First-principles data

We ran GGA-PBEsol on germanium atoms randomly occupying iridium lattice sites in cubic Ir [Fm-3m] (2.9 per 100 lattice sites) and found that its density is 22.2 g/cm³ and its volume change from the perfect crystal with as many sites (uncertain by 0.5 points or more) is 0.1 %.